We ran r2SCAN+rVV10 on a (001)-oriented TlIr₂P₂ surface (I4/mmm) and found that its work function is 3.3 eV. We ran GGA-PBE on the (100) surface of Y2Fe (I4/mcm) (no spin) and found that its work function is 2.5 eV. We ran r²SCAN on a (100)-oriented NaCl-type LaSb surface and found that its work function is 3.9 eV. We ran GGA-PBE on a (001)-oriented Mo₃NbSr₂P₄ surface (P4₂/mcm) and found that its work function is 1.4 eV. We ran r²SCAN on a (110)-oriented CsCl-type MgTm surface and found that its work function is 3.8 eV. We ran r²SCAN on a (331)-oriented AgPdY₂ surface (Fm3̄m) and found that its work function is 3.1 eV. When the (001) surface of Pt2BeB2 (I4/mmm) is calculated with GGA-PBE, the work function is 5.6 eV. When a (113)-oriented Rh₅Ba₂B₄ surface (Fddd) is calculated with r²SCAN, the work function is 2.4 eV. We ran r²SCAN on a (100)-oriented CaBe2Ge2-type Pt₂LaGe₂ surface and found that its work function is 4.1 eV. We ran GGA-PBE on a (101)-oriented SnTh₂ surface (I4/mcm) and found that its work function is 3.2 eV. We ran r²SCAN on a (103)-oriented Th₂AuN₂ surface (I4/mmm) and found that its work function is 2.7 eV. When the (001) surface of ThIrTe (P4/nmm) is calculated with r2SCAN+rVV10, the work function is 5.7 eV. We ran GGA-PBE on a (001)-oriented Bi₃La₂Ba₄ surface (Fmmm) and found that its work function is 1.8 eV. We ran r2SCAN+rVV10 on a (001)-oriented PbWTa₅ surface (P4/nmm) and found that its work function is 4.4 eV. We ran r2SCAN+rVV10 on a (110)-oriented CuLi surface (Pm3̄m) and found that its work function is 3.3 eV. When a (110)-oriented PtLi₂Sb surface (F4̄3m) is calculated with r2SCAN+rVV10, the work function is 4.2 eV.